DFT results

rhombohedral Cd1 Mg4 S5(11-20) surface (R3m), thickness t = 6.1 Å; revTPSS (remark: doubtful: it includes the strain energy of another functional's geometry); surface energy 0.57 J/m2
rhombohedral Mg2 S5 Zn3(11-20) surface (R3m), thickness t = 3.9 Å; DFT (r2SCAN); ionization energy 6.60 eV
Cd2SSe (Pm), As substituting for Se (site 2 of 4), 1 in 8; SevenNet-0+D3(BJ) (machine-learned potential); substitution energy 1.57 eV
breithauptite (NiSb) (P63/mmc), (10-10) surface, 3.4 Å film; DFT (r2SCAN) (remark: doubtful: it includes the strain energy of another functional's geometry); surface energy 0.88 J/m2